At the DD-RSH-CAM level, monoclinic BaSbSe$_2$F (#14) shows a computed lowest direct band-gap energy E$_{dir}$ of 2.526 eV.